Simulation summary

compound, space group, system, theory, change of the net moment by a vacancy [μB]
Hf4TiN5, "R-3m, #166", neutral missing N atom (v_{N}), DFT-r2SCAN, 0.00
BaLaAgTe3, Cmcm, neutral Te vacancy, r²SCAN+rVV10, 0.00
Fe4AlSi3, P4/mmm, neutral Fe vacancy, DFT-r2SCAN, 1.05
Li8Ag24Po5, "P-3, #147", neutral missing Li atom (v_{Li}), DFT-r2SCAN, 0.00
NaCu2Ta4O12, "Immm, #71", neutral missing O atom (v_{O}), DFT-r2SCAN, -2
NaBiS2 (sodium bismuth sulfide), "Fdd2, #43", neutral missing Bi atom (v_{Bi}), DFT-r2SCAN, 1
FeTi2O5, Cmcm, neutral Fe vacancy, r²SCAN+U, 4
Ge4TeSe3, "R3m, #160", neutral missing Se atom (v_{Se}), r²SCAN+rVV10, 0.00